Simulation summary

(110)-oriented GaSn<sub>2</sub>Bi surface (I-42d, tetragonal), 4.5-Å-thick slab / WC (remark: doubtful: it includes the strain energy of another functional's geometry) / surface energy: 0.4 J/m2
Cu2CrSe4, Ga substituting for Cu in a sheet, 1 in 8 / PBEsol / work function: 4.9 eV
CaMg6VO8 (P4/mmm), neutral O vacancy (next to 5 Mg and 1 V), 32-atom cell / SCAN0 / calculated gap between filled and empty levels: 4.062 eV / net spin moment of the cell: 5.999 μB / largest spin moment on one atom: 2.640 μB
Mg<sub>8</sub>S<sub>6</sub>TeSe (I-42m, tetragonal) / PBEsol / Poisson's ratio (Hill average): 0.361 / longitudinal speed of sound in a polycrystal: 5.427 km/s / transverse speed of sound in a polycrystal: 2.528 km/s / elastic Debye temperature: 293.3 K
Mg<sub>2</sub>Cu (Fddd, orthorhombic), neutral v<sub>Mg</sub> (site 1 of 2), 36-atom host supercell, Cu-rich regime / r2SCAN / formation energy: 1.2 eV
(010)-oriented CuAlSTe surface (Cc, monoclinic), 11.9-Å-thick slab / HSE06 / ionization energy: 5.9 eV
CePdIn4 (Cmcm), (110) surface, 4.4 Å film / r2SCAN / work function: 3.8 eV
Ba2CaYTe4 (P2/m), neutral Ca-on-Y antisite, 32-atom cell / HSE06 / density of states within about 0.4 eV of the Fermi level: 0.249 states/eV per atom
Cu<sub>2</sub>HgGeS<sub>2</sub>Se<sub>2</sub> (C2, monoclinic), Cl<sub>Se</sub>, site fraction 1/8 / vdW-DF2 (remark: doubtful: the moment doesn't fit the electron count, so bands are partly filled on this k-mesh) / net spin moment of the cell: 0.563 μB / largest spin moment on one atom: 0.088 μB
TiCoSi (P4/nmm, tetragonal), neutral Co<sub>Si</sub>, relative to the pure elements, supercell of 24 atoms / r2SCAN / formation energy: 2.7 eV
tetragonal PdO (P42/mmc), neutral Li interstitial, 32-atom cell / HSE06 / calculated widest gap near the Fermi level: 0.725 eV / calculated gap between filled and empty levels: 0.000 eV; vs measured: undoped PdO (P42/mmc): band gap 1.0 eV
MgSc<sub>2</sub>SnO<sub>6</sub>, (10-10) surface slab, thickness: approx. 9 Å, indexing: ordered cell, substitution: Ga for outermost Sc / HSE06 / calculated band gap: 2.3 eV
Mg<sub>6</sub>RhBi<sub>2</sub> (P-62m, hexagonal) / LDA (remark: doubtful) / density of states within about 0.2 eV of the Fermi level: 0.306 states/eV per atom
HfS6TiZr (No. 8) / HLE16 (remark: doubtful) / mean electronic relative permittivity: 9.409 / long-wavelength refractive index (mean over directions): 3.067
Sc5Co2Au (Fmmm), Ni substituting for Au, 1 in 4 / r2SCAN / density of states within about 0.4 eV of the Fermi level: 0.947 states/eV per atom
HfPt<sub>2</sub>S<sub>2</sub>Se<sub>4</sub> (P3m1, trigonal), neutral v<sub>S</sub> (next to 3 Hf), relative to the pure elements, supercell of 36 atoms / LDA (remark: doubtful: it includes the strain energy of another functional's geometry) / formation energy: 4.4 eV
Hf<sub>4</sub>Zr<sub>12</sub>AsP<sub>15</sub> (I4/mmm, tetragonal) / optB86b-vdW / density of states within about 0.4 eV of the Fermi level: 0.460 states/eV per atom
LaFeSi<sub>2</sub> (Cmcm, orthorhombic) / PBEsol / lattice constant a: 4.116 Å / lattice constant b: 16.94 Å / lattice constant c: 4.016 Å / density: 5.952 g/cm³ / mean distance to the nearest neighbour: 2.499 Å / shortest distance between two atoms: 2.249 Å
Ni3In (P63/mmc), (0001) surface, 6.2 Å film / HSE06 (remark: doubtful: it includes the strain energy of another functional's geometry) / surface energy: 1.2 J/m2
Ba2SrIrO6 (C2/m) / MS0 (remark: doubtful: it includes the strain energy of another functional's geometry) / energy of mixing from Ba3IrO6 and Sr3IrO6 in the C2/m structure: -56.08 meV/atom
ScGe<sub>2</sub>TaO<sub>8</sub> (I-4m2, tetragonal), neutral v<sub>Ge</sub> (site 1 of 2), supercell of 24 atoms / r2SCAN / calculated widest gap near the Fermi level: 2.746 eV / calculated gap between filled and empty levels: 0.587 eV
Au<sub>2</sub>In<sub>3</sub>Sn (P-4m2, tetragonal) / r2SCAN+rVV10 / density of states within about 0.4 eV of the Fermi level: 0.329 states/eV per atom
RbLiSnF<sub>6</sub> (P312, trigonal), neutral H<sub>i</sub>, supercell of 27 atoms / PBEsol / calculated widest gap near the Fermi level: 3.386 eV / calculated gap between filled and empty levels: 0.575 eV
NbFeGe (Pnma), (001) surface, 10.5 Å film / HSE06 (remark: doubtful: it includes the strain energy of another functional's geometry) / surface energy: -0.1 J/m2
Ba<sub>2</sub>Ag<sub>4</sub>SnAs<sub>3</sub> (P-4m2, tetragonal) / PBEsol (remark: doubtful) / density of states within about 0.4 eV of the Fermi level: 0.336 states/eV per atom
LiUN<sub>2</sub> (I4<sub>1</sub>/amd, tetragonal), O<sub>N</sub>, site fraction 1/16 / r2SCAN (remark: doubtful: it includes the strain energy of another functional's geometry) / substitution energy: -2.8 eV
CdTe (P42/mnm) / r2SCAN / formation energy: -0.5 eV/atom; vs measured: CdTe (zincblende, F-43m): formation enthalpy -22.1 kcal/mol
HfPtAl (P-62m), (10-10) surface, 6.1 Å film / r2SCAN+SOC / surface energy: 2.3 J/m2
Al5P2As2Sb (R3m), (11-20) surface, 4.0 Å film / HSE12 / calculated smallest direct gap: 2.877 eV
TiPdNiAu (I-4m2, tetragonal) / r2SCAN+rVV10 / density of states within about 0.2 eV of the Fermi level: 0.372 states/eV per atom / mean Fermi velocity: 4.732 10⁵ m/s
Ag<sub>2</sub>Cu<sub>3</sub>Al<sub>8</sub> (Cmmm, orthorhombic), Zn<sub>Ag</sub>, site fraction 1/4 / SCAN+rVV10 (remark: doubtful: it includes the strain energy of another functional's geometry) / substitution energy: 0.4 eV
Eu<sub>2</sub>SO<sub>6</sub> (C2/c, monoclinic), neutral v<sub>O</sub> (site 3 of 3), supercell of 36 atoms / HSE06 / density of states within about 0.4 eV of the Fermi level: 0.240 states/eV per atom / spin polarisation near the Fermi level: 100 % / net spin moment of the cell: 50 μB / largest spin moment on one atom: 6.275 μB